Computed values

With PBEsol, we obtain for Y2CoNi3Si4 in P-4m2, no. 115 a net magnetization of 0.0 μB per atom.
With HSE06, we obtain for Co2Pd in P-62m, no. 189 (remark: doubtful: the cells may be in different spin or electronic states, so their differences needn't come from the stated change) a net magnetization of 1.4 μB per atom.
Calculations on MnFe2MgN in P4/mmm, no. 123 with optB86b-vdW+SOC yield a net magnetization of 1.4 μB per atom.
Calculations on NiAgCu2 (11-20) in R3m, no. 160 (7.9 Å slab) with r2SCAN+rVV10 yield a net magnetization of 0.1 μB per atom.
Calculations on FeRu4CoAl6 in Amm2, no. 38 with PBEsol (remark: not the ground state) yield a net magnetization of 0.2 μB per atom.
With HISS, we obtain for the (10-10) surface of Fe2Co3Ge in P-3m1 (10.3 Å film) a net magnetization of 1.9 μB per atom.
Calculations on Li2EuGeS4 in I-42m, no. 121 with optPBE-vdW yield a net magnetization of 0.9 μB per atom.
With BEEF-vdW, we obtain for LiCrGe2O6 in C2/c, no. 15 a net magnetization of 0.3 μB per atom.
With vdW-DF, we obtain for an isolated sheet of VPt3S4Se4 in Pm, no. 6 (2 monolayers) a net magnetization of 0.1 μB per atom.
Calculations on the (101) surface of Sc5MnCu4 in P4/mmm (12.5 Å film) with PBEsol yield a net magnetization of 0.2 μB per atom.
Calculations on Li2Mn3Te4 in Cm with HSE06 yield a net magnetization of 1.7 μB per atom.
With r2SCAN, we obtain for Fe4Ni5 in Immm a net magnetization of 1.7 μB per atom.
Calculations on the (010) surface of Ru3Co2Cu in Amm2 (7.9 Å film) with PBEsol yield a net magnetization of 0.6 μB per atom.
With r2SCAN+SOC, we obtain for DyCuOSe in P4/nmm (remark: not the ground state) a net magnetization of 1.2 μB per atom.
Calculations on ordered Zr0.5Ti0.5I2.5Br0.5 in Cm, no. 8 with r2SCAN+D3(BJ) (remark: doubtful: the k-mesh, or the interpolation on it, may be too coarse) yield a net magnetization of 0.1 μB per atom.
With PBEsol, we obtain for TiMnRuAl (110) in F-43m, no. 216 (6.3 Å slab) a net magnetization of 0.6 μB per atom.
Calculations on Cu4CoSi2S7 in C2, no. 5 with r2SCAN (remark: not the ground state) yield a net magnetization of 0.2 μB per atom.
With PBEsol, we obtain for a (11-20) surface slab of La4N2O (thickness t ≈ 9 Å (ordered-cell indices), Gd substitution at the outermost La sites) a net magnetization of 1.6 μB per atom.
With PBEsol, we obtain for FePt3Ni3 (11-20) in R3m, no. 160 (5.3 Å slab) a net magnetization of 0.9 μB per atom.
Calculations on Mn2Ga2Sn in P-3m1 with LDA yield a net magnetization of 1.0 μB per atom.
With HSE06, we obtain for a (101) surface slab of Sc5Cu4Al (slab thickness ca. 13 Å, Miller indices {510} in the underlying cubic lattice, Ag substitution at the outermost Cu positions) a net magnetization of 0.0 μB per atom.
Calculations on an isolated sheet of MnGa2S4 (manganese thiogallate) in R3m, no. 160 (layer number N = 1) with r2SCAN yield a net magnetization of 0.6 μB per atom.
Calculations on a (100) film of HfTiV2O8 (about 10 Å thick (on the ordered crystal's own axes), with S for the outermost O) with PBEsol yield a net magnetization of 0.2 μB per atom.
With HSE06, we obtain for stannite CFTS (100) (8.1 Å slab) (remark: not the ground state) a net magnetization of 0.5 μB per atom.